Simulation summary

| Formula | Space group | System | Method | Remark | Result |
|---|---|---|---|---|---|
| amorphous mixed oxide of indium, gallium and zinc in the atomic proportions 1:3:2 | - | O atom (bonded to 1 In and 2 Ga; 2.93 Å from the defect) at an O vacancy (charge 0; the missing O was bonded to 2 Ga and 1 Zn; nearest metals Ga at 1.5 Å, Ga at 1.5 Å, Zn at 2.0 Å, Ga at 2.9 Å and Zn at 3.5 Å) | r²SCAN | not checked against measurements; a learned potential made the glass; with the core hole its sign may differ | initial-state O 1s binding-energy shift (relative to its element's mean in the defect-free film) -0.19 eV; initial-state O 1s binding-energy shift (relative to the same atom without the defect) 0.09 eV |
| N on Si's site near the interface of pseudomorphic Si0.75Ge0.25 on Si(001) | - | distance from interface 1 into the Si0.75Ge0.25: 0.3 Å | TASK | one site in one model; shallow levels aren't counted | stable charge with the Fermi level at the VBM of Si0.75Ge0.25 0.00 e; stable charge with the Fermi level at the CBM of Si0.75Ge0.25 -1 e |
| amorphous gallium zinc oxide with an atomic Ga:Zn ratio of 1:1 | - | O atom (bonded to 1 Ga and 2 Zn; 3.20 Å from the defect) at an O vacancy (charge +2; the missing O was bonded to 1 Ga and 3 Zn; nearest metals Ga at 2.1 Å, Zn at 2.7 Å, Zn at 2.8 Å, Zn at 2.9 Å and Ga at 3.2 Å) | LAK on r²SCAN geometries | such values missed their lab check; a learned potential made the glass; includes a lasting rearrangement of the glass | quadrupole coupling C_Q of ¹⁷O 5.28 MHz |
| monoclinic zirconia | P2_1/c | substitutional As on the O site, O site with Zr coordination number 3 and average bond distance 2.09 Å, supercell moment 0 μB for charge +1, 1 μB for charge 0, metastable atomic arrangement for charge +1 | HSE | it has rearranged away from the named sites; one charge is never the lowest (negative U); such values missed their lab check | relaxation energy (charge +1, from the geometry of charge 0) 1.75 eV; Huang Rhys factor (charge +1, from the geometry of charge 0) 46; effective phonon energy (charge +1, along the +1/0 configuration coordinate) 34 meV; relaxation energy (charge 0, from the geometry of charge +1) 1.44 eV; Huang Rhys factor (charge 0, from the geometry of charge +1) 57; effective phonon energy (charge 0, along the +1/0 configuration coordinate) 22 meV |
| electron-impact dissociative attachment of FeF(CO)3 gas forming Fe(CO)3 and F⁻ | - | - | CCSD(T)//ωB97X-D3(BJ) | not checked against measurements; some of this molecule's thresholds have a large triples correction; a ground state's spin is unsure; spin-contaminated | thermochemical threshold energy at 0 K 1.12 eV |
| Cl/Si0.5Ge0.5(100)-(2×1) at a coverage of one Cl on each dimer atom | - | etch step (*Si)SiCl3 + HCl(g) → *SiH + SiCl4(g) (HCl breaking the last Si-Si back bond; once the site has reacted with 2 HCl), 1.22 nm² cell, at the silicon atom that initially has bonds of 2.04, 2.04 and 2.04 Å to chlorine and 2.38 Å to silicon and loses the 2.38 Å bond | r²SCAN+rVV10 | this method missed its lab check on barriers; a higher saddle may lie on the way; a lower path may exist; includes the strain of a crowded layer; one random arrangement of the alloy | activation barrier (from the adsorbed state) 1.90 eV; transition-state energy (relative to the separated reactants) 1.73 eV; overall barrier (largest rise from any state to a later one, desorption included) 1.90 eV |
| elementary step CC(O)O* + * → CO2* + C* on Rh(100) | - | - | optB88-vdW//rev-vdW-DF2 | the same calculation in rev-vdW-DF2 missed its lab check | activation barrier from the adsorbed reactant 0.37 eV |
| reaction N2* → 2 N* on Mo/Si-terminated tetragonal MoSi2(110) | - | - | r²SCAN+rVV10//rev-vdW-DF2 | the same calculation in rev-vdW-DF2 missed its lab check | activation barrier from the adsorbed reactant 1.19 eV; energy of the transition state relative to the gas-phase reactant 0.17 eV |
| dissociation of adsorbed CH3CH2CH2N(CH3)CH3 into CH3CHCH2N(CH3)CH3* and H* on Al-terminated Ni2Al3(10-11) | - | - | rev-vdW-DF2 | this method missed its lab check | activation barrier from the adsorbed reactant 0.96 eV; energy of the transition state relative to the gas-phase reactant -0.18 eV |
| beta-gallium oxide | C2/m | substitutional Pd on the Ga site, octahedral Ga site, +1 charge state, free-carrier scattering neglected, directionally averaged | PBEsol (partly with r²SCAN force constants) + T-matrix and Boltzmann transport | the same calculation in r2SCAN missed its lab check on dopants that give free carriers; the defect's scattering is probably a little low | lattice thermal conductivity at 300 K (1e17 defects/cm³) 17.0 W/(m K); lattice thermal conductivity at 300 K (1e18 defects/cm³) 17.0 W/(m K); lattice thermal conductivity at 300 K (1e19 defects/cm³) 16.9 W/(m K); lattice thermal conductivity at 300 K (1e20 defects/cm³) 16.0 W/(m K); lattice thermal conductivity at 300 K (1e21 defects/cm³) 11.7 W/(m K) |
| gaseous Ti(C11H19N2)3(C4H6N3) (C11H19N2 has SMILES CC(C)(C)c1cc(C(C)(C)C)[n-]n1, C4H6N3 has SMILES Cc1n[n-]c(C)n1) | - | from the P21/c structure with 4 formula units per primitive unit cell, ordered representation of a disordered crystal | rev-vdW-DF2 | - | dipole moment 4.66 D; mean Ti-N bond length 2.040 Å |
| amorphous In-Zn oxide (In:Zn = 5:1) | - | In atom (bonded to 6 O at 2.09 to 2.62 Å), defect-free, quenched sample 7 | r²SCAN | such values missed their lab check, which had only other elements; a learned potential made the glass | quadrupole coupling C_Q of ¹¹⁵In -295 MHz; field-gradient asymmetry η 0.71 |